First-principles data

At the PBE level, Al_Ga (next to 3 As and 1 Sb) in CuPt-ordered GaAs₀.₅Sb₀.₅ [R3m, rhombohedral] (substitution level 1/14) shows a density of states within about 0.4 eV of the Fermi level of 0.036 states/eV per atom.